Calculated properties

## CdGeO6Te in P312
DFT-r2SCAN results
compression modulus: 138 GPa

## Ca3Ga3NbSi2O14 in P321
DFT-HSE06 results
calculated minimum vertical gap between the valence and conduction bands: 5.51 eV
ρ_calc: 4.10 g/cm^3
decomposition energy ΔEd (compound minus competing phases): -2 meV atom⁻¹
experimental value: density = 4.15 g/cm³ (langasite type, single crystal, 298 K)